Simulation summary

When the band of the symmetric Ru-C stretch of CH bonded to two C and Ru (one mode per cell) at the reacting site after the step RuCp2 → Ru(C5H5)* + C5H5* on p(2×2)-O on Ir(111) at a quarter monolayer in fcc hollows (1.0 nm² cell) is calculated with PBEsol (remark: the product may have lower forms), the mean bond length ⟨r⟩ of the stretching bonds is 2.181 Å. We ran r2SCAN on Ga_i in vanadium aluminium carbide (P63/mmc) (remark: not checked against measurements) and found that its E_sol(Ga) vs. bulk Ga is 3.13 eV. When Al on Si's site next to O on N's site in Si2N2O (Cmc21) (charge 0) is calculated with r2SCAN, the QTAIM charge of a single N atom 2.8 Å away from the defect centre is -2.31 e, the QTAIM charge of a single N atom 3.0 Å away from the defect centre is -2.31 e, the QTAIM charge of a single O atom 3.1 Å away from the defect centre is -1.63 e, the QTAIM charge of a single Si atom 3.2 Å away from the defect centre is 3.13 e, the QTAIM charge of a single Si atom 3.5 Å away from the defect centre is 3.13 e and the mean QTAIM charge q(N) of 2 atoms 3.6 Å from the centre of the defect is -2.31 e. When In on P's site in zinc-blende InP (F-43m) (charge +3, spin 1/2, about Cs symmetry, nucleus: In with 3 P at 2.49 to 2.56 Å and 1 In at 2.87 Å, 2.87 Å from the atom with the most spin, mean of 2 alike) is calculated with r2SCAN on HSE06 geometries (remark: this charge is never the stable one), the Voronoi atomic spin population ρ is 0.139 electrons. We ran PBEsol ΔSCF on r2SCAN+rVV10 geometries on a surface Pt atom (bonded to 9 Pt, and to C of the adsorbate; 1.0 Å below the adsorbate-free surface's top heavy atom) beside the adsorbed product of the step RuCp2 → C10H9Ru* + H* (RuCp2 dissociates at a C-H bond of a ring) on Pt(111)-(2×2)-O (θ = 1/4, fcc sites) (coverage 0.94 per nm²) (remark: its lab check passed, but had no case like this; the program warned about the relaxation's electronic state; the product may have lower forms) and found that its Pt 4f7/2 binding energy (referenced to the Fermi level, calibrated to one measured line) is 71.64 eV and its Pt 4f7/2 binding energy shift relative to the substrate peak is 0.58 eV. When an ordered monolayer of the amine C18H39N (R-NH2 → RNH2*, R = octadecyl) on pristine RuO2(110) (3.4 molecules per nm², 2 per cell) is calculated with optB88-vdW on rev-vdW-DF2 geometries (remark: this kind of calculation missed its lab check; r2SCAN+rVV10's magnetism here may be an artefact; such changes were mostly too negative; noisy by about 0.05 eV; without spin, though the layer may be magnetic), the work function change upon coating is -1.91 eV. We ran optB88-vdW//rev-vdW-DF2 on loss of CH2CHCH2 from Al(CH3CH(CH2)CH3)2(CH2CHCH2)* to give Al(CH3CH(CH2)CH3)2* + CH2CHCH2* on Al-terminated NiAl(100) (remark: this method puts whole depositions too far uphill) and found that its ΔE_rxn (species adsorbed separately) is -0.51 eV. We ran PBE0-D3(BJ) on r2SCAN+rVV10 geometries on the reaction Te-O + NH3 → Te-NH2 + H-O of one molecule with one Te-O bond in amorphous TeO2 (at one 1.99 Å bond picked as typical, with the attacked Te bonded to 4 O, and the leaving O to 2 Te at an angle of 123° to the bond) (remark: barely checked against measurements; a learned potential made the glass; probably about 0.2 eV too low, to judge by coupled cluster on molecules; the attacked bond doesn't fully break) and found that its relative TS energy ΔETS (w.r.t. the gas-phase reactant and guest-free glass) is 1.58 eV. When the band of the Al-O stretch of OH bonded to Al (5 modes per cell) on hydroxylated α-Al2O3(1-102), with 4.1 terminal OH and 4.1 bridging OH per nm² (1.2 nm² cell) is calculated with r2SCAN+rVV10 (remark: such values missed their lab check in r2SCAN+rVV10), the ω_harm (lowest mode of the band) is 673 cm^-1 and the harmonic frequency ω of the band's highest-frequency mode is 686 cm^-1. When Tc_Ge in rutile germanium oxide (P42/mnm) (net spin 2 μB at charge +1 and 3 μB at charge 0) is calculated with HSE06 (remark: such values missed their lab check), the Franck–Condon shift dFC in charge state +1, from the geometry of charge state 0 is 0.84 eV, the SHR in charge state +1, from the geometry of charge state 0 is 11, the effective phonon energy at charge +1, +1/0 configuration coordinate is 67 meV, the Franck–Condon shift dFC in charge state 0, from the geometry of charge state +1 is 0.90 eV, the SHR in charge state 0, from the geometry of charge state +1 is 12 and the effective phonon energy at charge 0, +1/0 configuration coordinate is 69 meV. When a surface N atom (bonded to 3 Al, and to N of the adsorbate; 0.1 Å below the adsorbate-free surface's top heavy atom) beside intact adsorbed N2O on clean AlN(10-10) surface (coverage 1.08 per nm²) is calculated with r2SCAN ΔSCF on r2SCAN+rVV10 geometries (remark: its lab check passed, but had no case like this), the binding energy Eb of the nitrogen 1s level with respect to the vacuum level of the surface without adsorbates (calibrated to one measured line) is 402.58 eV, the N 1s binding energy shift relative to the substrate peak is 1.47 eV, the ΔBE_initial(N 1s) vs. substrate peak is 1.03 eV and the relaxation contribution to the N 1s chemical shift with respect to the substrate peak is 0.44 eV. We ran r2SCAN on Rh_i in tantalum metal (P42/mnm) (remark: not checked against measurements) and found that its E_sol(Rh) vs. bulk Rh is 1.70 eV. We ran r2SCAN+rVV10 on a single Ta adatom on bare W-terminated WC(0001) and found that its shortest distance to an W atom at the transition state of the lowest-barrier hop is 2.51 Å, its Δz from the clean surface's topmost atom, at the saddle point of the hop with the lowest activation energy is 1.99 Å, its Bader charge at the saddle point of the lowest-barrier hop is 0.21 e and its Hirshfeld spin moment (absolute value) of the diffusing adatom at the top of the lowest hopping barrier is 0.51 Bohr magnetons. When an O atom (bonded to 1 Ga and 3 Zn; 3.28 Å from the defect) at interstitial H (charge -1; as a hydroxyl; nearest metals Zn at 2.3 Å, Zn at 2.4 Å, Ga at 2.6 Å, Zn at 2.9 Å and Ga at 2.9 Å) in amorphous gallium zinc oxide with an atomic Ga:Zn ratio of 1:1 is calculated with LAK on r2SCAN geometries (remark: such values missed their lab check; a learned potential made the glass; metals trap two of the electrons; includes a lasting rearrangement of the glass), the ¹⁷O quadrupole coupling C_Q (eQV_zz/h) is -2.44 MHz. When oxygen vacancy (V_O) in amorphous indium tantalum oxide with In:Ta = 5:1 (mean over 3 sites with 3 In + 1 Ta around the O site) is calculated with HSE06 (remark: a learned potential made the glass; not checked against measurements), the minimum one-hop energy barrier for vacancy migration, charge +2 is 0.47 eV. When the cleavage of the Ge–O bond by H3PO4 in water for the Ge(OH)-OGeOH cluster model of GeO (3 further explicit waters, etchant at 1 mol/L, associative path) is calculated with PBE0-D3(BJ)/SMD//B3LYP-D4 (remark: this method missed its lab check; counts from a minimum that may not be reached; rough, as its top isn't a saddle), the overall free-energy barrier ΔG‡ (25 °C, largest climb from the reactants or any earlier minimum, even an off-pathway one) is 30.8 kJ mol⁻¹ and the common logarithm of the transition-state theory (TST) rate per bond per second in 1 molar etchant at 25 °C is 7.4. When the cleavage of SiH2I2* into SiHI2* and H* on the (111) face of Ni/Si-terminated NiSi predosed with 1.9 Me-amd per square nanometre (1.54 nm² cell, Me-amd: N,N'-dimethylacetamidinate) is calculated with harmonic transition-state theory on r2SCAN+rVV10//rev-vdW-DF2 (remark: the same calculation in rev-vdW-DF2 missed its lab check on clean surfaces' barriers; a pose with a barely broken bond is lower; an adsorbed state may be short-lived; it may split as it lands; the layer rearranges into a higher form than its reference, and a lower one may exist; the search may have missed a lower arrangement of the layer; getting through the layer probably has a higher barrier; only an estimate, as no saddle converged), the log10 kf(200 °C) in s⁻¹ is 12.8, the log10 kf(300 °C) in s⁻¹ is 12.8 and the log10 kf(400 °C) in s⁻¹ is 12.8. When Mn_Hf in zircon-type hafnium orthosilicate (net spin 4 μB at charge +1 and 3 μB at charge 0) is calculated with r2SCAN (remark: the spin is unsure; such values missed their lab check), the effective phonon energy at charge +1, +1/0 configuration coordinate is 27 meV, the Franck–Condon shift dFC in charge state 0, from the geometry of charge state +1 is 0.66 eV, the SHR in charge state 0, from the geometry of charge state +1 is 14, the effective phonon energy at charge 0, +1/0 configuration coordinate is 33 meV and the full width at half maximum of the emission band at 0 K for electron capture at charge +1 is 0.49 eV. When the uptake of one C2H7NO molecule by [Pt(OH)4(H2O)2](aq) to produce [Pt(C2H6NO)(OH)3(H2O)](aq) with loss of 2 H2O (ligand, in any protonation state: ethanolamine) is calculated with ωB97M-V/C-PCM//B3LYP-D4 with no outer waters (remark: not checked against measurements, and ωB97M-V/SMD's mean absolute error on binding constants is 9.3 log units), the log K value for the reaction at 25 °C is 17.0. We ran r2SCAN-D4/SMD//B3LYP-D4 on the aqueous cleavage of the Si-Ge bond of Si(OH)3-GeH3 (a cluster model of SiGe) by HF with H3O⁺ (3 further explicit waters, etchant at 1 mol/L, its parts already together, associative path) (remark: this method missed its lab check; ωB97M-V's barriers for Ge and SiGe are far above those from measured etch rates) and found that its ΔG‡ at 25 °C (maximum rise in G from the reactants or any prior minimum) is 74.3 kJ mol⁻¹ and its base-10 logarithm of the per-bond Eyring rate in s⁻¹ at 25 °C and a pre-associated etchant concentration of 1 mol L⁻¹ is -0.2. When K_i in calcium difluoride (Fm-3m) is calculated with r2SCAN with HSE06 band edges (remark: a lower state may be missing; a further charge may be stable), the most positive thermodynamically stable charge state is 1 e and the lowest stable charge state is 0.00 e. We ran optB88-vdW//rev-vdW-DF2 on the reaction Ti(CH3)(NH2)Cp2* → Ti(CH3)Cp2* + NH2* on N/Ti-terminated TiN(100) (remark: the same calculation in rev-vdW-DF2 missed its lab check; the barrier may be too low, as DFT didn't follow the whole path) and found that its forward barrier Ea,fwd, referenced to the adsorbed reactant is 1.16 eV. We ran r2SCAN on r2SCAN+rVV10 geometries on reacted BCl3 (split into BCl2 (on O) and Cl (on Zn)) on fluorinated ZnO(10-10) (wurtzite) with F at 11.9 per nm² (coverage 0.75 per nm²) (remark: the surface is metastable, as it has a lower form; other products may be lower) and found that its vacuum level with the adsorbate relative to that of the adsorbate-free surface is -0.19 eV. We ran HSE06 on Mn on Y's site in cubic Y2O3 (Ia-3) (charge +1, spin 3/2, on the Y site with 6 O at a mean 2.28 Å, about S6 symmetry, nucleus: O with 1 Mn at 2.00 Å and 3 Y at 2.34 to 2.36 Å, 2.0 Å from the atom with the most spin, mean of 6 alike) and found that its spin-up minus spin-down p occupation in the atom's PAW sphere is -0.036 electrons. We ran LAK on r2SCAN geometries on a Ga atom (bonded to 4 O at 1.79 to 1.93 Å) in amorphous In-Ga oxide (In:Ga = 1:2) (defect-free, quenched sample 3) (remark: such values missed their lab check; a learned potential made the glass) and found that its ⁷¹Ga NMR quadrupolar coupling parameter C_Q is 30.8 MHz. We ran rev-vdW-DF2//r2SCAN+rVV10 on SiH3(NMe2) adsorbed on Ge(100)-(2×1), with one SH and one H on each dimer, and every SH on the same side of the row (coverage 0.78 per nm², intact) (remark: not checked against measurements; at best metastable, as a reacted form is lower in r2SCAN+rVV10) and found that its binding energy to the surface (negative if bound) is -0.38 eV. When triangle-shaped islands containing 15 Cu adatoms each on a (111) terrace of copper (Fm-3m) (unreconstructed, one layer high on the crystal's own sites, 6×6 cell, one bounded by A steps (square microfacets) and one by B steps (triangular microfacets)) is calculated with RPBE on rescaled PBEsol geometries (remark: not checked against measurements; includes the corners and the periodic images), the island energy difference ΔE (A-type minus B-type steps) is 82.0 meV and the island energy difference ΔE (A-type minus B-type steps) normalized by the perimeter in atomic spacings is 5.0 meV. When In_Pd in dipalladium silicide (P-62m) (the lowest of the inequivalent sites) is calculated with optB86b-vdW on r2SCAN geometries (remark: not checked against measurements), the heat of solution of indium (references: bulk In and bulk Pd) is 1.26 eV. We ran r2SCAN with semicore states on an O atom (bonded to 2 In and 1 Ga at 1.84 to 2.27 Å) in amorphous oxide with a metal composition of In:Ga:Zn = 1:4:1 (defect-free, quenched sample 5) (remark: such values missed their lab check; a learned potential made the glass) and found that its ¹⁷O quadrupole coupling C_Q (eQV_zz/h) is 5.68 MHz. When β-Si3N4(10-10) (4.5 NH2/nm², 4.5 NH/nm²) after F substitution of 3.0 NH2/nm² (1.32 nm² cell) is calculated with rev-vdW-DF2//r2SCAN+rVV10, the vacuum-level shift ΔE_vac from the unmodified surface, with the slab-interior potential as reference is 0.93 eV. We ran DD-r2SCAN on Rh_Ga in beta-gallia (C2/m) (on the Ga site with 6 O neighbours at a mean 2.00 Å, net spin 1 μB at charge +1 and 0 μB at charge 0) (remark: the host also self-traps holes; such barriers missed their lab check, and real ones can be far lower) and found that its height of the crossing point above the initial-state minimum in the configuration coordinate diagram, hole capture at q = 0 is 0.58 eV and its ΔEb for h⁺ capture (Marcus), initial charge state 0 is 0.51 eV. When the reaction Al-O + HCl → Al-Cl + H-O of one molecule with one Al-O bond in Al3O3N with an amorphous structure (at one 1.7 Å bond picked for a low product, with the attacked Al bonded to 4 O, and the leaving O to 2 Al at an angle of 166° to the bond) is calculated with r2SCAN+rVV10 (remark: a learned potential made the glass; other bonds change too; the molecule falls apart with no barrier; the attacked bond doesn't fully break), the ΔZPE of reaction (vs. free molecule + bare glass) is 0.17 eV.